Calculated properties

With GGA-PBEsol, we obtain for alpha-PbO2-type MgH₂ (started as Pca21) an energy relative to the Pbcn structure of 0.000 meV/atom.
Calculations on anatase TiO2 (I41/amd) with GGA-PBEsol yield an energy relative to the Pbcn structure of -12.98 meV/atom.
With MACE-MPA-0 (machine-learned potential), we obtain for MgSiO₃ perovskite an energy relative to the Pbcn structure of 230.6 meV/atom.